Calculated properties

Bi1 P1 S1 Sr4 (I4mm, tetragonal), at p = 2 GPa; HSE06; ΔV/V -5.028 %
Ge1 Se1 Sn1 Te1 (R-3m, rhombohedral), R-3m chemical order, 38% hetero-pairs; PET-MAD-S 1.6 (machine-learned potential); average volume per atom 27.1 Å3/atom
Co2 Ga2 Ge1 (P-3m1, trigonal), -2% (0001) biaxial strain; BLYP; mean density of states in a window of roughly ±0.2 eV centred on EF 0.591 states/eV per atom
Cr1 Mo2 N4 Ta1 (P-3m1, trigonal), at the lattice parameters of Mo₂CrRuN₄; HSE12s; bulk elastic modulus 398 GPa
C₆H₄BrPO₂ (P1, triclinic), at p = 2 GPa; r2SCAN+D3(BJ); calculated minimum direct band gap 3.004 eV
F6 In2 Mo1 Na1 (P4/mmm, tetragonal), P4/mmm chemical order, 67% hetero-pairs; HSE06; magnetization M 0.30 Bohr magnetons per atom
Bi4 Hf1 Pt4 Zr2 (Ama2, orthorhombic); MACE-MPA-0+D3(BJ) (machine-learned potential); bulk elastic modulus 110 GPa
Ag1 Cu7 (Fm-3m, cubic); GFN1-xTB (tight binding); longitudinal wave velocity of the polycrystalline aggregate 3.773 km/s; transverse sound velocity vt of the polycrystalline aggregate 1.687 km/s; Debye characteristic temperature from elastic data 232.0 K
Ca1 N2 Ti1 (Pmmn, orthorhombic); HSE06; calculated minimum direct band gap 1.825 eV
Hf2 Nb1 S10 Zr2 (P3m1, trigonal); LDA; mean density of states in a window of roughly ±0.4 eV centred on EF 0.213 states/eV per atom
Ge1 Mg1 O3 (P4mm, tetragonal); rev-vdW-DF2; min. optical phonon freq. at Γ (imag. as negative) -68.35 cm^-1
Fe3Ni (P63/mmc), at 8 GPa; PBEsol; average volume per atom 9.8 Å3/atom